Computed values

When Cr3Fe3GeAs2 (P-62m) is calculated with PBE, the magnetic moment is 0.00 μB/atom.